DFT results

1. orthorhombic NiCoB2 in Amm2, external pressure of 8 GPa: DFT-r2SCAN distance from Co to its farthest first-shell neighbor 2.116 Å, relative change in volume ΔV/V_0 -2.529 %